Calculated properties

reaction NiO(OH)(g) + e⁻ → NiO(g) + OH⁻(g) / B2GP-PLYP-D3(BJ)//ωB97X-D3(BJ) (remark: not checked against measurements; spin-contaminated) / 0 K thermochemical limit for the reaction 2.04 eV
low-density a-InGaZnO<sub>4</sub> (ρ = 4.75 g/cm³), In atom (neighbours O at 2.08, 2.12, 2.19, 2.28, 2.37 and 2.37 Å; nearest metal Zn at 3.13 Å; 2.61 Å from the defect) at interstitial H (charge +1; as a hydroxyl; nearest metals In at 2.6 Å, In at 2.6 Å, Zn at 2.8 Å, In at 2.8 Å and Zn at 3.0 Å) / r2SCAN ΔSCF (remark: not checked against measurements; a learned potential made the glass; without the cell's charged background, about 0.2 eV higher per unit of positive charge) / ΔE<sub>B</sub>(In 3d) with respect to the pristine-film In average 0.46 eV
reaction HF* + O* → OH* + F* on Mo(321) / harmonic transition-state theory on RPBE//rev-vdW-DF2 / log10 of the forward reaction rate per site in s⁻¹ at unit coverages and 200 °C 10.7 / log10 of the forward reaction rate per site in s⁻¹ at unit coverages and 300 °C 10.9 / log10 of the forward reaction rate per site in s⁻¹ at unit coverages and 400 °C 11.1 / log10 k<sub>b</sub> (s⁻¹ per site, unit coverages) at 300 °C -0.5
a free-standing (011) film of 8 cation layers cut from polar orthorhombic (Pca21) ZrO2, polar axis c, with 1 × (OH⁻ added on the positive face and H⁺ added on the negative face) per 38 Å² cell / one-shot HSE06 on r2SCAN+rVV10 orbitals and geometries (remark: not checked against measurements) / γ<sub>surf</sub> (mean of both faces, relative to the crystal and free H2O at 0 K) 1.05 J/m2 / energy with respect to the bulk monoclinic (P21/c) phase and isolated H<sub>2</sub>O at 0 K 371.9 meV per cation / polymorph energy of the bulk from which the slab was cut, measured from the monoclinic (P21/c) bulk 62.4 meV per cation